the aqueous equilibrium [Y(H3SiO4)(H2O)7]²⁺ ⇌ [Y(H3SiO4)(OH)(H2O)6]⁺ + H⁺, ligand, in any protonation state: silicate by LC-ωPBE-D3(BJ)/SMD//B3LYP-D4 with no outer waters and a literature proton hydration energy (remark: the same calculation in ωB97M-V/SMD missed its lab check; the method's mean absolute error on like measurements is 4.1 log units) => acid ionization constant (pK_a) at 25 °C 9.6
wz-ZnO with Zr and compensating vacancies on 4.17% and 4.17% of the cation lattice sites, respectively, zero external stress, random alloy modelled by one Zn₄₄Zr₂O₄₈ SQS by PBEsol (remark: the same calculation in HSE06 missed its lab check) => calculated Eg (counting any defect levels) 0.56 eV
O vacancy with 2 added H atoms near the amorphous Al₂O₃/amorphous SiO₂ interface, z = 5.2 Å into amorphous Al₂O₃, with z = 0 at interface 1 by r²SCAN (remark: one site in one model; this method missed its lab check) => O-H bond distance, charge state +2 1.021 Å, harmonic O-H stretch wavenumber, charge state +2 2620 cm^-1, anharmonic oxygen-hydrogen stretching wavenumber, charge +2 2154 cm^-1, harmonic ω(O-D) at charge state +2 1907 cm^-1, anharmonic stretch wavenumber of the O-D bond, charge +2 1650 cm^-1
cleavage of C₂H₂* to 2 CH* on Al/Co-terminated CoAl(110) at 4.4 AlCl nm⁻² precoverage, cell cross-section 0.91 nm^2 by optB88-vdW//rev-vdW-DF2 (remark: the same calculation in rev-vdW-DF2 missed its lab check on clean surfaces' barriers; the barrier may be too high, as the path starts above the reactants' lowest state) => Ea from the adsorbed reactant 1.74 eV, Ea,rev (from separately adsorbed products) 1.29 eV, change in transition-state energy from the clean surface, with both energies relative to the gas 0.14 eV